Computed values

Hf2Si2O5N2 (amorphous), reaction Hf-N + H2O → Hf-OH + H-N of one molecule with one Hf-N bond, at one 2.08 Å bond picked as typical, with the attacked Hf bonded to 5 O and 2 N, and the leaving N to 1 Si and 2 Hf at angles of 106° and 122° to the bond, in the product by r2SCAN+rVV10 (remark: a learned potential made the glass; other bonds change too; the attacked bond doesn't fully break) -> atoms-in-molecules (AIM) charge on the Hf undergoing attack 2.56 e, AIM charge on the departing nitrogen atom -1.77 e, QTAIM charge of the molecule's O atom -1.33 e, transferred-H Bader charge 0.40 e